HSE06 on r2SCAN geometries gives an O atom (bonded to 2 In and 2 Zn at 1.93 to 2.13 Å) in amorphous InGaZnO₄ cooled from the melt at 270 K/ps (quenched structure 7, no defects) (remark: such values missed their lab check; a learned potential made the glass) a C_Q (e²qQ/h) of ¹⁷O of 3.41 MHz.